Computed values

HoYGeI2 (P3m1); r2SCAN+rVV10; electron mass m* in the basal (ab) plane 0.24 m_0; electron m* (∥ c) 1.3 m_0